We ran LAK on r2SCAN geometries on an O atom (bonded to 1 In, 2 Ga and 1 Zn at 1.86 to 2.35 Å) in amorphous InGaZnO4 (cooled at 3 K/ps) (defect-free, quenched sample 7) (remark: such values missed their lab check; a learned potential made the glass) and found that its oxygen-17 quadrupolar coupling C_Q is 2.81 MHz.